DFT results

* amorphous 2:1:2 indium-gallium-zinc oxide, In atom (bonded to 6 O; to 5 O without the defect; 3.75 Å from the defect) at interstitial H (charge -1; as H on metal; nearest metals Zn at 1.7 Å, Zn at 1.7 Å, In at 3.2 Å, In at 3.2 Å and Zn at 3.5 Å): LAK on r2SCAN geometries (remark: such values missed their lab check, which had only other elements; a learned potential made the glass; usually not the lowest form at this charge) C_Q (e²qQ/h) of ¹¹⁵In -238 MHz
* amorphous In-Ga-Zn oxide (In:Ga:Zn = 3:2:1), In atom (bonded to 6 O; 2.60 Å from the defect) at interstitial H (charge -1; as a hydroxyl; nearest metals In at 2.6 Å, Zn at 2.6 Å, In at 2.7 Å, Ga at 2.8 Å and Ga at 3.0 Å): r2SCAN meta-GGA (remark: such values missed their lab check, which had only other elements; a learned potential made the glass; it may ionize in a larger cell; metals trap two of the electrons, and in HSE06 such forms are almost never as stable as charge +1) C_Q (e²qQ/h) of ¹¹⁵In 195 MHz, asymmetry parameter of the nuclear quadrupole interaction 0.47